Computed values

| formula | space group | functional | ΔE vs. competing phases [meV/atom] | total density of states (TDOS) at E$_{F}$ [per eV per atom] |
|---|---|---|---|---|
| V$_{4}$TcRu | Cmmm | r2SCAN | -10 | 0.59 |